{"compound": "ordered Sn₀.₁₂₅Si₀.₈₇₅", "space_group": "P4̄3m", "system": "neutral tin antisite on the silicon site (Sn_Si) (next to 4 Si), 32-atom simulation cell, Sn-rich chemical potentials", "method": "rSCAN", "remark": "doubtful: it includes the strain energy of another functional's geometry", "formation energy E_f [eV]": 0.47}
{"compound": "Al₆ZnSiN₈", "space_group": "Pm", "system": "neutral zinc antisite on the nitrogen site (Zn_N) (site 5 of 6), 32 atoms per supercell, pure elements as reference", "method": "MACE-MPA-0+D3(BJ) (machine-learned potential)", "formation energy E_f [eV]": 8.75}
{"compound": "ordered NbSe₁.₅Te₀.₅", "space_group": "P3m1", "system": "neutral tellurium antisite on the selenium site (Te_Se) (site 1 of 3), 24-atom supercell at +1% equibiaxial strain parallel to (0001), pure elements as reservoirs", "method": "PBE+D3(BJ)", "formation energy E_f [eV]": 0.48}
{"compound": "Al₂YLaO₆", "space_group": "R32", "system": "neutral missing oxygen atom (v_O) (5-fold site), 40 atoms per supercell, pure elements as reference", "method": "DFT-PBEsol", "remark": "doubtful: it includes the strain energy of another functional's geometry", "formation energy E_f [eV]": 6.63}
{"compound": "moissanite-6H (silicon carbide)", "system": "neutral silicon antisite on the carbon site (Si_C) (site 1 of 3), 48-atom simulation cell, C-rich chemical potentials", "method": "DFT-PBEsol", "formation energy E_f [eV]": 5.13}
{"compound": "ordered AlP₀.₅Sb₀.₅", "space_group": "P4̄m2", "system": "neutral copper in an interstitial position (Cuᵢ), 32 atoms per supercell, pure elements as reference", "method": "MACE-MPA-0+D3(BJ) (machine-learned potential)", "formation energy E_f [eV]": 1.15}
{"compound": "TiLi₅P₃", "space_group": "P1̄", "system": "neutral missing titanium atom (v_Ti), 36 atoms per supercell, pure elements as reference", "method": "DFT-PBEsol", "formation energy E_f [eV]": 5.94}
{"compound": "1T-titanium diselenide", "system": "neutral lithium in an interstitial position (Liᵢ), 27-atom simulation cell, Ti-rich chemical potentials", "method": "PBE+D3(BJ)", "formation energy E_f [eV]": -1.73}
{"compound": "CdSr", "space_group": "Pm3̄m", "system": "neutral missing strontium atom (v_Sr), 32-atom simulation cell, Sr-rich chemical potentials", "method": "PBE+D3(BJ)", "remark": "doubtful: it includes the strain energy of another functional's geometry", "formation energy E_f [eV]": 2.03}
{"compound": "B1 sodium iodide", "system": "neutral missing iodine atom (v_I), 32-atom simulation cell, Na-rich chemical potentials", "method": "DFT-PBEsol", "formation energy E_f [eV]": 0.80}
{"compound": "Zn₅CaO₆", "space_group": "P3m1", "system": "neutral missing zinc atom (v_Zn) (site 3 of 5), 36 atoms per supercell, pure elements as reference", "method": "MACE-MPA-0+D3(BJ) (machine-learned potential)", "formation energy E_f [eV]": 4.81}
{"compound": "Ga₂InP₃", "space_group": "P3m1", "system": "neutral hydrogen in an interstitial position (Hᵢ), 24 atoms per supercell, pure elements as reference", "method": "DFT-PBEsol", "formation energy E_f [eV]": 1.73}
{"compound": "AlInO₃", "space_group": "R3m", "system": "neutral interstitial aluminum (Alᵢ), 35 atoms per supercell, pure elements as reference", "method": "DFT-r2SCAN", "remark": "doubtful: it includes the strain energy of another functional's geometry", "formation energy E_f [eV]": 2.80}
{"compound": "ordered Hf₀.₅Zr₀.₅O₂", "space_group": "I4₁/a", "system": "neutral missing hafnium atom (v_Hf), 24 atoms per supercell, pure elements as reference", "method": "PET-OMat-S (machine-learned potential)", "formation energy E_f [eV]": 16.27}
{"compound": "Pt3TeSe5", "space_group": "P3m1", "system": "neutral Se vacancy (site 1 of 5), 36-atom cell, from the pure elements", "method": "rev-vdW-DF2", "remark": "doubtful: it includes the strain energy of another functional's geometry", "formation energy E_f [eV]": 1.72}
{"compound": "Cd₂SeSO₈", "space_group": "Pm", "system": "neutral missing oxygen atom (v_O) (site 2 of 6), 24 atoms per supercell, pure elements as reference", "method": "revPBE+D3(BJ)", "remark": "doubtful: it includes the strain energy of another functional's geometry", "formation energy E_f [eV]": 0.96}